Relaxed structures from a DFT study of Sc at the Σ17 (530)[001] symmetric tilt grain boundary in bcc Mo

They can include metastable forms and reference structures, such as a clean host or a free molecule. Learned potentials proposed many of the starting structures, and made any amorphous part.

A periodic cell (Mo143Sc), relaxed in r2SCAN with the first 24 atoms held:
144
Lattice="9.4523 0 0 4.7262 9.186 0 0 0 26.3686" pbc="T T T"
Mo 3.284 4.9 0.523
Mo 6.435 4.9 0.523
Mo 9.585 4.9 0.523
Mo 4.811 7.105 0.649
Mo 7.962 7.105 0.649
Mo 11.112 7.105 0.649
Mo 2.116 0.154 1.606
Mo 5.267 0.154 1.606
Mo 8.418 0.154 1.606
Mo 3.649 2.293 1.946
Mo 6.8 2.293 1.946
Mo 9.951 2.293 1.946
Mo 6.012 6.886 24.422
Mo 9.163 6.886 24.422
Mo 12.314 6.886 24.422
Mo 4.479 4.747 24.763
Mo 7.63 4.747 24.763
Mo 10.781 4.747 24.763
Mo 2.448 2.512 25.72
Mo 5.598 2.512 25.72
Mo 8.749 2.512 25.72
Mo 0.921 0.307 25.845
Mo 4.072 0.307 25.845
Mo 7.223 0.307 25.845
Mo 5.049 4.446 2.58
Mo 8.199 4.447 2.577
Mo 11.35 4.446 2.578
Mo 3.483 6.64 3.034
Mo 6.634 6.642 3.037
Mo 9.786 6.642 3.037
Mo 5.148 8.759 3.641
Mo 8.299 8.76 3.642
Mo 11.45 8.761 3.641
Mo 1.994 1.776 4.17
Mo 5.145 1.776 4.17
Mo 8.296 1.778 4.169
Mo 3.545 3.922 4.694
Mo 6.695 3.921 4.693
Mo 9.847 3.921 4.693
Mo 5.117 6.084 5.231
Mo 8.267 6.083 5.229
Mo 11.418 6.085 5.23
Mo 6.705 8.237 5.786
Mo 9.854 8.238 5.785
Mo 13.006 8.237 5.777
Mo 3.554 1.219 6.309
Mo 6.704 1.217 6.31
Mo 9.857 1.214 6.304
Mo 1.971 3.38 6.858
Mo 5.123 3.38 6.86
Mo 8.271 3.377 6.86
Mo 3.549 5.541 7.388
Mo 6.702 5.54 7.386
Mo 9.849 5.54 7.38
Mo 5.134 7.697 7.943
Mo 8.285 7.697 7.935
Mo 11.43 7.694 7.946
Mo 1.98 0.68 8.474
Mo 5.13 0.682 8.472
Mo 8.279 0.671 8.471
Mo 3.53 2.822 9.009
Mo 6.683 2.824 9.009
Mo 9.832 2.814 8.979
Mo 5.11 5.02 9.533
Mo 8.255 5.026 9.533
Mo 11.416 5.019 9.526
Mo 6.753 7.149 10.119
Mo 13.067 7.141 10.131
Mo 9.944 7.156 10.102
Mo 3.63 0.131 10.594
Mo 6.772 0.143 10.591
Mo 0.467 0.157 10.581
Mo 1.861 2.309 11.227
Mo 5.009 2.316 11.231
Mo 8.154 2.276 11.222
Mo 9.745 4.354 11.537
Mo 3.411 4.456 11.583
Mo 6.548 4.452 11.597
Mo 5.397 6.711 12.47
Mo 11.731 6.69 12.524
Sc 8.603 6.588 12.64
Mo 13.267 8.877 12.652
Mo 6.933 8.968 12.658
Mo 10.128 8.958 12.676
Mo 7.717 4.149 13.731
Mo 4.608 4.304 13.713
Mo 10.884 4.31 13.697
Mo 3.07 2.102 13.827
Mo 6.202 2.076 13.855
Mo 9.385 2.059 13.851
Mo 5.758 9.011 14.799
Mo 8.898 9.029 14.802
Mo 12.067 9.03 14.796
Mo 4.216 6.882 15.13
Mo 7.337 6.896 15.216
Mo 10.542 6.903 15.168
Mo 2.811 4.735 15.773
Mo 5.964 4.73 15.796
Mo 9.113 4.755 15.76
Mo 4.388 2.549 16.232
Mo 10.686 2.55 16.227
Mo 7.539 2.534 16.261
Mo 2.719 0.436 16.846
Mo 5.874 0.429 16.84
Mo 9.025 0.419 16.84
Mo 5.884 7.405 17.369
Mo 9.026 7.413 17.376
Mo 12.18 7.409 17.364
Mo 4.329 5.261 17.895
Mo 7.486 5.255 17.906
Mo 10.629 5.261 17.891
Mo 2.759 3.104 18.431
Mo 5.91 3.098 18.438
Mo 9.062 3.101 18.428
Mo 1.174 0.946 18.981
Mo 4.326 0.949 18.982
Mo 7.476 0.942 18.985
Mo 4.321 7.967 19.512
Mo 7.476 7.969 19.509
Mo 10.625 7.968 19.506
Mo 5.907 5.809 20.063
Mo 9.059 5.808 20.063
Mo 12.209 5.807 20.06
Mo 4.33 3.642 20.587
Mo 7.482 3.639 20.589
Mo 10.633 3.641 20.588
Mo 2.747 1.489 21.14
Mo 5.897 1.487 21.141
Mo 9.048 1.49 21.14
Mo 5.9 8.513 21.677
Mo 9.052 8.513 21.676
Mo 12.203 8.511 21.675
Mo 4.356 6.366 22.2
Mo 7.506 6.366 22.198
Mo 10.657 6.367 22.197
Mo 2.785 4.166 22.726
Mo 5.937 4.165 22.728
Mo 9.088 4.166 22.729
Mo 1.12 2.045 23.335
Mo 4.271 2.045 23.335
Mo 7.422 2.044 23.333
Mo 7.414 9.036 23.791
Mo 10.565 9.035 23.791
Mo 13.716 9.035 23.79

A periodic cell (Mo143Sc), relaxed in r2SCAN with the first 24 atoms held:
144
Lattice="9.4523 0 0 4.7262 9.186 0 0 0 26.3686" pbc="T T T"
Mo 3.284 4.9 0.523
Mo 6.435 4.9 0.523
Mo 9.585 4.9 0.523
Mo 4.811 7.105 0.649
Mo 7.962 7.105 0.649
Mo 11.112 7.105 0.649
Mo 2.116 0.154 1.606
Mo 5.267 0.154 1.606
Mo 8.418 0.154 1.606
Mo 3.649 2.293 1.946
Mo 6.8 2.293 1.946
Mo 9.951 2.293 1.946
Mo 6.012 6.886 24.422
Mo 9.163 6.886 24.422
Mo 12.314 6.886 24.422
Mo 4.479 4.747 24.763
Mo 7.63 4.747 24.763
Mo 10.781 4.747 24.763
Mo 2.448 2.512 25.72
Mo 5.598 2.512 25.72
Mo 8.749 2.512 25.72
Mo 0.921 0.307 25.845
Mo 4.072 0.307 25.845
Mo 7.223 0.307 25.845
Mo 5.05 4.428 2.576
Mo 8.2 4.429 2.578
Mo 11.351 4.43 2.579
Mo 3.483 6.623 3.035
Mo 6.636 6.625 3.031
Mo 9.786 6.623 3.036
Mo 5.144 8.738 3.637
Mo 8.296 8.736 3.636
Mo 11.446 8.737 3.638
Mo 1.991 1.75 4.174
Mo 5.142 1.752 4.178
Mo 8.293 1.752 4.178
Mo 3.539 3.891 4.7
Mo 6.692 3.892 4.692
Mo 9.843 3.892 4.7
Mo 5.111 6.04 5.22
Mo 8.263 6.044 5.23
Mo 11.413 6.048 5.229
Mo 6.699 8.196 5.778
Mo 9.849 8.197 5.778
Mo 12.999 8.196 5.777
Mo 3.544 1.174 6.306
Mo 6.695 1.177 6.31
Mo 9.85 1.175 6.302
Mo 1.962 3.333 6.869
Mo 5.111 3.332 6.877
Mo 8.268 3.33 6.876
Mo 3.537 5.494 7.396
Mo 6.693 5.485 7.386
Mo 9.843 5.493 7.393
Mo 5.126 7.622 7.894
Mo 8.278 7.633 7.924
Mo 11.429 7.635 7.935
Mo 1.979 0.632 8.468
Mo 5.125 0.625 8.467
Mo 8.268 0.625 8.459
Mo 3.519 2.762 9.02
Mo 6.663 2.759 9.023
Mo 9.792 2.76 9.01
Mo 5.082 4.962 9.535
Mo 8.234 4.952 9.544
Mo 11.376 4.928 9.553
Mo 6.775 7.05 10.109
Mo 9.926 7.097 10.124
Mo 13.075 7.096 10.132
Mo 5.177 9.142 10.489
Mo 3.656 0.042 10.556
Mo 6.786 0.078 10.559
Mo 4.955 2.249 11.278
Mo 8.104 2.23 11.291
Sc 1.74 2.119 11.492
Mo 6.513 4.389 11.58
Mo 9.653 4.438 11.612
Mo 3.392 4.463 11.59
Mo 11.746 6.694 12.527
Mo 5.453 6.642 12.591
Mo 8.611 6.632 12.559
Mo 13.419 8.925 12.644
Mo 7.116 8.719 12.656
Mo 10.21 8.872 12.654
Mo 4.538 4.286 13.729
Mo 7.679 4.312 13.734
Mo 10.864 4.323 13.739
Mo 6.103 2.136 13.957
Mo 2.988 2.141 14.101
Mo 9.204 2.187 14.057
Mo 12.097 9.1 14.746
Mo 5.798 9.155 14.719
Mo 8.945 9.09 14.774
Mo 10.554 6.947 15.138
Mo 4.255 6.959 15.124
Mo 7.4 6.939 15.159
Mo 2.815 4.826 15.798
Mo 5.957 4.81 15.778
Mo 9.11 4.828 15.79
Mo 4.376 2.601 16.27
Mo 7.527 2.605 16.267
Mo 10.685 2.621 16.284
Mo 2.738 0.462 16.841
Mo 5.898 0.467 16.832
Mo 9.052 0.469 16.82
Mo 5.888 7.481 17.349
Mo 9.041 7.476 17.371
Mo 12.193 7.479 17.361
Mo 4.34 5.32 17.897
Mo 7.489 5.318 17.899
Mo 10.639 5.323 17.901
Mo 2.766 3.148 18.441
Mo 5.921 3.149 18.441
Mo 9.068 3.149 18.436
Mo 1.179 0.989 18.987
Mo 4.332 0.99 18.988
Mo 7.484 0.988 18.986
Mo 4.331 8.011 19.506
Mo 7.481 8.009 19.51
Mo 10.634 8.011 19.508
Mo 9.064 5.849 20.063
Mo 5.915 5.854 20.059
Mo 12.216 5.851 20.062
Mo 4.338 3.678 20.591
Mo 7.487 3.677 20.588
Mo 10.637 3.678 20.592
Mo 2.753 1.517 21.144
Mo 5.903 1.517 21.146
Mo 9.054 1.518 21.143
Mo 5.903 8.54 21.678
Mo 9.054 8.54 21.678
Mo 12.205 8.54 21.675
Mo 4.36 6.389 22.199
Mo 7.509 6.389 22.199
Mo 10.661 6.391 22.201
Mo 2.788 4.187 22.725
Mo 5.938 4.187 22.724
Mo 9.089 4.186 22.727
Mo 1.118 2.06 23.335
Mo 4.268 2.06 23.335
Mo 7.419 2.06 23.334
Mo 7.414 9.048 23.79
Mo 10.564 9.048 23.793
Mo 13.715 9.048 23.79

A periodic cell (Mo143Sc), relaxed in r2SCAN with the first 24 atoms held:
144
Lattice="9.4523 0 0 4.7262 9.186 0 0 0 26.3686" pbc="T T T"
Mo 3.284 4.9 0.523
Mo 6.435 4.9 0.523
Mo 9.585 4.9 0.523
Mo 4.811 7.105 0.649
Mo 7.962 7.105 0.649
Mo 11.112 7.105 0.649
Mo 2.116 0.154 1.606
Mo 5.267 0.154 1.606
Mo 8.418 0.154 1.606
Mo 3.649 2.293 1.946
Mo 6.8 2.293 1.946
Mo 9.951 2.293 1.946
Mo 6.012 6.886 24.422
Mo 9.163 6.886 24.422
Mo 12.314 6.886 24.422
Mo 4.479 4.747 24.763
Mo 7.63 4.747 24.763
Mo 10.781 4.747 24.763
Mo 2.448 2.512 25.72
Mo 5.598 2.512 25.72
Mo 8.749 2.512 25.72
Mo 0.921 0.307 25.845
Mo 4.072 0.307 25.845
Mo 7.223 0.307 25.845
Mo 5.048 4.441 2.579
Mo 8.198 4.439 2.577
Mo 11.349 4.438 2.579
Mo 3.484 6.637 3.044
Mo 6.636 6.638 3.043
Mo 9.784 6.634 3.036
Mo 5.145 8.75 3.637
Mo 8.297 8.754 3.646
Mo 11.445 8.753 3.645
Mo 1.99 1.76 4.176
Mo 5.141 1.767 4.176
Mo 8.289 1.761 4.175
Mo 3.54 3.91 4.692
Mo 6.691 3.909 4.693
Mo 9.841 3.909 4.697
Mo 5.111 6.073 5.236
Mo 8.262 6.069 5.224
Mo 11.411 6.069 5.224
Mo 6.701 8.219 5.798
Mo 9.848 8.22 5.783
Mo 12.994 8.223 5.798
Mo 3.551 1.211 6.313
Mo 6.7 1.207 6.315
Mo 9.85 1.195 6.311
Mo 1.961 3.355 6.848
Mo 5.114 3.361 6.868
Mo 8.266 3.352 6.851
Mo 3.547 5.522 7.382
Mo 6.691 5.52 7.383
Mo 9.846 5.533 7.4
Mo 5.129 7.676 7.946
Mo 8.265 7.685 7.929
Mo 11.457 7.681 7.92
Mo 5.124 0.634 8.493
Mo 1.969 0.659 8.481
Mo 8.273 0.656 8.489
Mo 3.514 2.821 9.004
Mo 6.67 2.808 9.007
Mo 9.82 2.777 8.996
Mo 8.216 4.944 9.507
Mo 11.419 4.936 9.499
Mo 5.094 5.006 9.536
Mo 6.761 7.113 10.143
Mo 13.066 7.116 10.148
Sc 9.917 7.091 10.261
Mo 0.479 0.11 10.597
Mo 3.603 0.185 10.615
Mo 6.793 0.159 10.627
Mo 5.007 2.308 11.239
Mo 1.852 2.261 11.254
Mo 8.152 2.259 11.26
Mo 3.389 4.432 11.578
Mo 6.539 4.428 11.579
Mo 9.684 4.383 11.556
Mo 5.488 6.67 12.558
Mo 11.834 6.651 12.706
Mo 6.984 8.841 12.662
Mo 10.102 8.887 12.668
Mo 13.293 8.865 12.669
Mo 8.668 6.585 12.884
Mo 4.574 4.289 13.711
Mo 7.714 4.256 13.724
Mo 10.865 4.291 13.7
Mo 3.052 2.086 13.848
Mo 6.18 2.083 13.882
Mo 9.35 2.091 13.871
Mo 5.786 9.055 14.79
Mo 8.935 9.081 14.817
Mo 12.086 9.07 14.802
Mo 4.243 6.914 15.147
Mo 7.391 6.917 15.163
Mo 10.546 6.924 15.166
Mo 2.816 4.766 15.754
Mo 5.968 4.762 15.776
Mo 9.121 4.767 15.766
Mo 4.386 2.576 16.24
Mo 7.54 2.568 16.248
Mo 10.688 2.576 16.232
Mo 2.734 0.445 16.842
Mo 5.888 0.446 16.845
Mo 9.037 0.445 16.836
Mo 5.886 7.431 17.375
Mo 9.041 7.434 17.377
Mo 12.193 7.432 17.37
Mo 4.337 5.285 17.891
Mo 7.49 5.284 17.893
Mo 10.642 5.285 17.89
Mo 2.764 3.124 18.424
Mo 5.915 3.121 18.43
Mo 9.067 3.123 18.428
Mo 1.18 0.969 18.984
Mo 4.332 0.969 18.986
Mo 7.484 0.966 18.984
Mo 4.331 7.985 19.506
Mo 7.48 7.986 19.511
Mo 10.634 7.986 19.512
Mo 5.913 5.822 20.064
Mo 9.065 5.823 20.061
Mo 12.214 5.822 20.06
Mo 4.335 3.658 20.586
Mo 7.487 3.657 20.587
Mo 10.638 3.658 20.585
Mo 2.751 1.502 21.139
Mo 5.902 1.502 21.141
Mo 9.054 1.501 21.138
Mo 5.904 8.525 21.676
Mo 9.055 8.525 21.676
Mo 12.206 8.524 21.676
Mo 4.36 6.377 22.198
Mo 7.511 6.377 22.199
Mo 10.662 6.376 22.199
Mo 2.789 4.174 22.725
Mo 5.939 4.174 22.727
Mo 9.09 4.174 22.725
Mo 1.122 2.052 23.333
Mo 4.273 2.052 23.334
Mo 7.424 2.052 23.334
Mo 7.415 9.041 23.79
Mo 10.565 9.041 23.791
Mo 13.716 9.042 23.789

A periodic cell (Mo143Sc), relaxed in r2SCAN with the first 24 atoms held:
144
Lattice="9.4523 0 0 4.7262 9.186 0 0 0 26.3686" pbc="T T T"
Mo 3.284 4.9 0.523
Mo 6.435 4.9 0.523
Mo 9.585 4.9 0.523
Mo 4.811 7.105 0.649
Mo 7.962 7.105 0.649
Mo 11.112 7.105 0.649
Mo 2.116 0.154 1.606
Mo 5.267 0.154 1.606
Mo 8.418 0.154 1.606
Mo 3.649 2.293 1.946
Mo 6.8 2.293 1.946
Mo 9.951 2.293 1.946
Mo 6.012 6.886 24.422
Mo 9.163 6.886 24.422
Mo 12.314 6.886 24.422
Mo 4.479 4.747 24.763
Mo 7.63 4.747 24.763
Mo 10.781 4.747 24.763
Mo 2.448 2.512 25.72
Mo 5.598 2.512 25.72
Mo 8.749 2.512 25.72
Mo 0.921 0.307 25.845
Mo 4.072 0.307 25.845
Mo 7.223 0.307 25.845
Mo 11.348 4.446 2.578
Mo 5.047 4.451 2.583
Mo 8.197 4.45 2.583
Mo 3.479 6.643 3.04
Mo 6.631 6.644 3.033
Mo 9.782 6.644 3.04
Mo 5.143 8.759 3.646
Mo 8.294 8.759 3.645
Mo 11.445 8.764 3.645
Mo 1.99 1.776 4.173
Mo 5.141 1.779 4.172
Mo 8.293 1.78 4.172
Mo 3.538 3.919 4.691
Mo 6.69 3.927 4.702
Mo 9.841 3.92 4.691
Mo 5.111 6.085 5.243
Mo 8.267 6.084 5.241
Mo 11.414 6.085 5.226
Mo 6.697 8.238 5.789
Mo 9.849 8.252 5.787
Mo 12.999 8.252 5.787
Mo 3.548 1.219 6.306
Mo 6.699 1.227 6.317
Mo 9.849 1.219 6.308
Mo 1.963 3.379 6.87
Mo 5.115 3.383 6.866
Mo 8.261 3.382 6.867
Mo 6.691 5.548 7.399
Mo 3.561 5.556 7.356
Mo 9.815 5.557 7.354
Mo 5.124 7.706 7.947
Mo 8.268 7.705 7.942
Mo 11.422 7.695 7.952
Mo 1.97 0.671 8.485
Mo 5.12 0.696 8.48
Mo 8.273 0.695 8.483
Mo 3.547 2.789 9.01
Mo 6.67 2.832 9.017
Mo 9.797 2.792 9.014
Mo 5.086 5.022 9.546
Sc 11.394 5.016 9.547
Mo 8.254 5.024 9.553
Mo 6.753 7.143 10.142
Mo 9.872 7.206 10.144
Mo 13.089 7.192 10.148
Mo 0.468 0.14 10.606
Mo 3.618 0.138 10.599
Mo 6.766 0.165 10.606
Mo 1.855 2.312 11.254
Mo 5.009 2.298 11.26
Mo 8.157 2.299 11.254
Mo 3.425 4.443 11.629
Mo 6.539 4.452 11.589
Mo 9.653 4.451 11.645
Mo 5.416 6.686 12.525
Mo 8.548 6.694 12.506
Mo 11.706 6.688 12.494
Mo 6.959 8.879 12.665
Mo 10.114 8.878 12.672
Mo 13.261 8.89 12.675
Mo 4.61 4.256 13.722
Mo 7.749 4.279 13.718
Mo 10.92 4.272 13.724
Mo 6.223 2.078 13.836
Mo 3.064 2.078 13.853
Mo 9.364 2.082 13.864
Mo 5.755 9.022 14.796
Mo 8.908 9.018 14.798
Mo 12.059 9.015 14.798
Mo 4.231 6.878 15.128
Mo 7.383 6.88 15.131
Mo 10.53 6.876 15.133
Mo 2.833 4.726 15.784
Mo 5.987 4.732 15.788
Mo 9.136 4.728 15.782
Mo 4.397 2.532 16.236
Mo 7.548 2.533 16.233
Mo 10.699 2.534 16.238
Mo 2.727 0.413 16.837
Mo 5.878 0.414 16.837
Mo 9.029 0.414 16.837
Mo 5.883 7.403 17.363
Mo 9.036 7.399 17.364
Mo 12.185 7.398 17.364
Mo 4.342 5.255 17.892
Mo 7.49 5.253 17.886
Mo 10.642 5.254 17.892
Mo 2.768 3.091 18.43
Mo 5.919 3.091 18.432
Mo 9.069 3.092 18.43
Mo 1.182 0.939 18.98
Mo 4.333 0.938 18.98
Mo 7.483 0.939 18.98
Mo 4.331 7.96 19.503
Mo 7.482 7.959 19.502
Mo 10.633 7.96 19.502
Mo 5.915 5.803 20.059
Mo 9.066 5.803 20.061
Mo 12.217 5.802 20.06
Mo 4.338 3.636 20.584
Mo 7.488 3.637 20.583
Mo 10.639 3.636 20.585
Mo 2.752 1.483 21.137
Mo 5.903 1.483 21.138
Mo 9.054 1.483 21.137
Mo 5.905 8.508 21.674
Mo 9.056 8.509 21.673
Mo 12.207 8.508 21.674
Mo 4.359 6.363 22.195
Mo 7.51 6.363 22.196
Mo 10.66 6.363 22.195
Mo 2.788 4.163 22.726
Mo 5.939 4.163 22.726
Mo 9.09 4.162 22.726
Mo 1.123 2.043 23.333
Mo 4.274 2.043 23.333
Mo 7.424 2.044 23.333
Mo 7.417 9.033 23.788
Mo 10.567 9.033 23.789
Mo 13.718 9.034 23.788

A periodic cell (Mo143Sc), relaxed in r2SCAN with the first 24 atoms held:
144
Lattice="9.4523 0 0 4.7262 9.186 0 0 0 26.3686" pbc="T T T"
Mo 3.284 4.9 0.523
Mo 6.435 4.9 0.523
Mo 9.585 4.9 0.523
Mo 4.811 7.105 0.649
Mo 7.962 7.105 0.649
Mo 11.112 7.105 0.649
Mo 2.116 0.154 1.606
Mo 5.267 0.154 1.606
Mo 8.418 0.154 1.606
Mo 3.649 2.293 1.946
Mo 6.8 2.293 1.946
Mo 9.951 2.293 1.946
Mo 6.012 6.886 24.422
Mo 9.163 6.886 24.422
Mo 12.314 6.886 24.422
Mo 4.479 4.747 24.763
Mo 7.63 4.747 24.763
Mo 10.781 4.747 24.763
Mo 2.448 2.512 25.72
Mo 5.598 2.512 25.72
Mo 8.749 2.512 25.72
Mo 0.921 0.307 25.845
Mo 4.072 0.307 25.845
Mo 7.223 0.307 25.845
Mo 5.046 4.446 2.577
Mo 8.198 4.444 2.578
Mo 11.348 4.445 2.578
Mo 3.481 6.64 3.038
Mo 6.633 6.639 3.038
Mo 9.783 6.641 3.039
Mo 5.145 8.757 3.642
Mo 8.295 8.762 3.646
Mo 11.447 8.762 3.647
Mo 1.99 1.775 4.176
Mo 5.143 1.775 4.17
Mo 8.294 1.774 4.176
Mo 3.54 3.916 4.698
Mo 6.692 3.916 4.698
Mo 9.842 3.921 4.699
Mo 5.111 6.08 5.233
Mo 8.262 6.082 5.23
Mo 11.413 6.082 5.23
Mo 6.696 8.229 5.78
Mo 9.848 8.236 5.792
Mo 13 8.23 5.781
Mo 3.542 1.211 6.32
Mo 6.699 1.214 6.319
Mo 9.848 1.213 6.308
Mo 1.965 3.388 6.863
Mo 5.115 3.372 6.87
Mo 8.267 3.384 6.866
Mo 3.539 5.537 7.384
Mo 6.69 5.537 7.385
Mo 9.84 5.544 7.395
Mo 8.28 7.694 7.943
Mo 11.427 7.694 7.941
Mo 5.127 7.695 7.954
Mo 2.001 0.683 8.442
Mo 5.121 0.671 8.487
Mo 8.257 0.678 8.452
Mo 3.53 2.821 9.006
Mo 6.672 2.819 9.011
Mo 9.829 2.809 9.014
Mo 5.092 5.005 9.541
Mo 8.239 5.027 9.535
Mo 11.396 5.026 9.533
Mo 6.781 7.103 10.135
Mo 9.909 7.141 10.147
Mo 13.023 7.09 10.143
Sc 0.467 0.145 10.628
Mo 3.61 0.145 10.607
Mo 6.776 0.14 10.599
Mo 5.018 2.287 11.248
Mo 8.128 2.337 11.25
Mo 1.908 2.355 11.253
Mo 3.39 4.42 11.589
Mo 6.54 4.429 11.595
Mo 9.693 4.448 11.581
Mo 5.448 6.687 12.539
Mo 8.596 6.674 12.534
Mo 11.753 6.675 12.582
Mo 7.046 8.854 12.722
Mo 10.128 8.872 12.662
Mo 13.219 8.857 12.708
Mo 4.602 4.294 13.714
Mo 7.745 4.297 13.721
Mo 10.888 4.284 13.714
Mo 9.377 2.077 13.78
Mo 3.074 2.099 13.853
Mo 6.214 2.088 13.866
Mo 5.765 9.037 14.792
Mo 8.93 9.036 14.795
Mo 12.064 9.029 14.797
Mo 4.243 6.889 15.149
Mo 10.536 6.887 15.146
Mo 7.392 6.886 15.154
Mo 2.831 4.744 15.772
Mo 5.982 4.744 15.779
Mo 9.132 4.735 15.776
Mo 7.547 2.544 16.229
Mo 10.697 2.546 16.228
Mo 4.393 2.552 16.232
Mo 2.73 0.425 16.833
Mo 5.875 0.43 16.85
Mo 9.035 0.423 16.833
Mo 5.887 7.414 17.366
Mo 9.036 7.41 17.366
Mo 12.187 7.413 17.366
Mo 4.34 5.265 17.891
Mo 7.492 5.264 17.893
Mo 10.643 5.263 17.89
Mo 2.767 3.102 18.424
Mo 5.918 3.106 18.429
Mo 9.069 3.1 18.426
Mo 1.183 0.949 18.979
Mo 4.334 0.947 18.976
Mo 7.484 0.949 18.978
Mo 4.33 7.97 19.504
Mo 7.481 7.97 19.504
Mo 10.632 7.968 19.509
Mo 5.914 5.811 20.059
Mo 9.065 5.809 20.06
Mo 12.216 5.81 20.058
Mo 4.335 3.642 20.583
Mo 7.487 3.643 20.583
Mo 10.638 3.643 20.583
Mo 2.75 1.491 21.138
Mo 5.902 1.49 21.137
Mo 9.052 1.489 21.138
Mo 5.905 8.514 21.674
Mo 9.056 8.514 21.672
Mo 12.206 8.514 21.672
Mo 4.36 6.368 22.196
Mo 7.51 6.368 22.196
Mo 10.661 6.367 22.197
Mo 2.788 4.168 22.726
Mo 5.939 4.167 22.726
Mo 9.09 4.167 22.726
Mo 1.124 2.046 23.331
Mo 4.273 2.045 23.332
Mo 7.425 2.046 23.332
Mo 7.415 9.036 23.789
Mo 10.567 9.036 23.788
Mo 13.718 9.037 23.789

A periodic cell (Mo143Sc), relaxed in r2SCAN with the first 24 atoms held:
144
Lattice="9.4523 0 0 4.7262 9.186 0 0 0 26.3686" pbc="T T T"
Mo 3.284 4.9 0.523
Mo 6.435 4.9 0.523
Mo 9.585 4.9 0.523
Mo 4.811 7.105 0.649
Mo 7.962 7.105 0.649
Mo 11.112 7.105 0.649
Mo 2.116 0.154 1.606
Mo 5.267 0.154 1.606
Mo 8.418 0.154 1.606
Mo 3.649 2.293 1.946
Mo 6.8 2.293 1.946
Mo 9.951 2.293 1.946
Mo 6.012 6.886 24.422
Mo 9.163 6.886 24.422
Mo 12.314 6.886 24.422
Mo 4.479 4.747 24.763
Mo 7.63 4.747 24.763
Mo 10.781 4.747 24.763
Mo 2.448 2.512 25.72
Mo 5.598 2.512 25.72
Mo 8.749 2.512 25.72
Mo 0.921 0.307 25.845
Mo 4.072 0.307 25.845
Mo 7.223 0.307 25.845
Mo 5.047 4.44 2.579
Mo 8.197 4.438 2.578
Mo 11.348 4.438 2.579
Mo 3.48 6.633 3.038
Mo 6.632 6.635 3.04
Mo 9.781 6.634 3.036
Mo 5.144 8.748 3.636
Mo 8.294 8.751 3.641
Mo 11.445 8.751 3.641
Mo 1.987 1.764 4.175
Mo 5.138 1.765 4.175
Mo 8.29 1.765 4.174
Mo 3.537 3.907 4.695
Mo 6.688 3.908 4.696
Mo 9.838 3.911 4.694
Mo 5.108 6.069 5.23
Mo 8.259 6.067 5.228
Mo 11.409 6.067 5.229
Mo 6.696 8.221 5.79
Mo 9.844 8.219 5.782
Mo 12.995 8.221 5.786
Mo 3.545 1.199 6.313
Mo 6.693 1.199 6.31
Mo 9.847 1.2 6.3
Mo 1.958 3.356 6.868
Mo 5.109 3.359 6.864
Mo 8.26 3.354 6.869
Mo 3.535 5.52 7.388
Mo 6.689 5.52 7.39
Mo 9.836 5.52 7.391
Mo 5.121 7.67 7.938
Mo 8.272 7.662 7.933
Mo 11.42 7.662 7.928
Mo 1.969 0.648 8.486
Mo 5.114 0.646 8.469
Mo 8.263 0.646 8.483
Mo 3.511 2.805 9.007
Mo 6.662 2.802 9.006
Mo 9.815 2.788 9.009
Mo 5.084 4.999 9.53
Mo 8.237 4.985 9.538
Mo 11.386 4.992 9.533
Mo 6.755 7.102 10.149
Mo 9.908 7.112 10.144
Mo 13.063 7.112 10.133
Mo 6.789 0.111 10.526
Mo 0.462 0.109 10.585
Mo 3.593 0.116 10.552
Mo 4.984 2.292 11.225
Mo 1.836 2.271 11.258
Mo 8.134 2.252 11.26
Mo 3.382 4.429 11.583
Mo 6.521 4.412 11.571
Mo 9.69 4.386 11.573
Mo 11.769 6.607 12.501
Mo 5.462 6.673 12.567
Mo 8.598 6.565 12.712
Mo 6.973 8.873 12.654
Sc 10.156 8.879 12.665
Mo 13.306 8.874 12.661
Mo 4.583 4.298 13.719
Mo 7.729 4.289 13.698
Mo 10.88 4.285 13.71
Mo 3.046 2.089 13.86
Mo 9.352 2.111 13.877
Mo 6.199 2.151 13.957
Mo 5.78 9.062 14.785
Mo 8.906 9.076 14.839
Mo 12.111 9.076 14.811
Mo 4.247 6.912 15.141
Mo 7.389 6.921 15.144
Mo 10.549 6.92 15.145
Mo 2.824 4.77 15.767
Mo 5.974 4.779 15.781
Mo 9.127 4.776 15.765
Mo 4.396 2.583 16.245
Mo 10.698 2.572 16.238
Mo 7.55 2.587 16.252
Mo 2.75 0.442 16.83
Mo 5.898 0.447 16.84
Mo 9.049 0.448 16.837
Mo 5.897 7.437 17.369
Mo 9.049 7.434 17.375
Mo 12.2 7.432 17.374
Mo 4.342 5.286 17.894
Mo 7.497 5.289 17.893
Mo 10.647 5.289 17.89
Mo 2.77 3.122 18.427
Mo 5.922 3.125 18.433
Mo 9.073 3.125 18.428
Mo 1.183 0.971 18.991
Mo 4.338 0.969 18.983
Mo 7.487 0.969 18.981
Mo 4.334 7.986 19.505
Mo 7.487 7.99 19.506
Mo 10.638 7.987 19.507
Mo 5.918 5.826 20.062
Mo 9.069 5.825 20.06
Mo 12.219 5.825 20.063
Mo 4.34 3.659 20.587
Mo 7.492 3.658 20.588
Mo 10.643 3.661 20.586
Mo 2.756 1.503 21.14
Mo 5.907 1.503 21.14
Mo 9.058 1.501 21.137
Mo 5.907 8.524 21.678
Mo 9.058 8.525 21.674
Mo 12.209 8.527 21.675
Mo 4.362 6.378 22.197
Mo 7.513 6.378 22.198
Mo 10.664 6.378 22.198
Mo 2.79 4.174 22.726
Mo 5.941 4.175 22.726
Mo 9.092 4.174 22.725
Mo 1.122 2.052 23.333
Mo 4.273 2.051 23.334
Mo 7.424 2.052 23.336
Mo 7.416 9.041 23.789
Mo 10.566 9.042 23.79
Mo 13.718 9.042 23.788
